First-principles data

According to rev-vdW-DF2, AgC2N3 (space group Cmcm) (remark: doubtful: it relaxed to a cell whose proportions differ from the given one's by over 8%) has a harmonic average of the effective mass of holes over crystal directions of 1.352 m_0.